Formula, Space group, Case, Method, Remark, Result
GeAs2, Pbam, "sheet, 2 layers thick", r2SCAN+D3(BJ)-ATM, -, electron affinity χ 4.01 eV
Zr2TaS6, -, "neutral vacant S site (next to 2 Ta and 1 Zr) in a sheet, supercell of 27 atoms", r2SCAN, doubtful, density of states N(E) averaged over approximately EF ± 0.4 eV 0.329 states/eV per atom
Sn4PtS9Se, Cm, "sheet, 2 layers thick", MACE-MPA-0+D3(BJ) (machine-learned potential), -, cleavage energy Ecl 0.41 J/m²
YGaN2, P3m1, "(11-20) facet, film thickness 3.5 Å", HSE06, -, electron affinity χ 1.64 eV
HfTi2Se, Cmcm, "(110) facet, film thickness 9.9 Å", HSE06, -, electron work function 3.24 eV
YNiSn, P-62m, -, LDA, doubtful: it includes the strain energy of another functional's geometry, formation energy per atom -0.65 eV/atom
Hf2Sn3Se10, C2/m, "sheet, 1L", r2SCAN+D3(BJ), -, formation energy per atom -0.76 eV/atom
HfZrPdS6, P1, -, PBEsol, -, harmonic average of the effective mass of holes over crystal directions 1.361 m₀; ΔE_mix vs. P-1 Zr2PdS6 and P-1 Hf2PdS6 0.265 meV atom⁻¹
TiAl3N4, I4/mmm, "(100) facet, film thickness 4.1 Å", PBEsol, -, electron work function 2.31 eV
NbNiGe, Pnma, "(100) facet, film thickness 6.2 Å", optB86b-vdW, doubtful: it includes the strain energy of another functional's geometry, E_surf 2.82 J/m²
MnSeTe, P3m1, "sheet, 1L", SCAN+rVV10, -, density of states N(E) averaged over approximately EF ± 0.2 eV 0.361 states/eV per atom; degree of spin polarisation around EF 76.17 %; highest spin magnetic moment among all atomic sites 3.542 μB
Fe4Co3, I4/mmm, -, PBEsol, without LO-TO splitting, highest Γ-point phonon frequency 305 cm-1